DFT results

crystal	system	method	remark	effective phonon energy (charge 0, along the 0/-1 configuration coordinate) [meV]	Huang Rhys factor (charge -1, from the geometry of charge 0)	effective phonon energy (charge -1, along the 0/-1 configuration coordinate) [meV]
monoclinic HfO2	Ca_Hf defect, net spin 0 μB at charge 0 and 1 μB at charge -1, in a metastable form at charge -1	HISS	one charge is never the lowest (negative U); one vibration describes it poorly; such values missed their lab check	88	100	43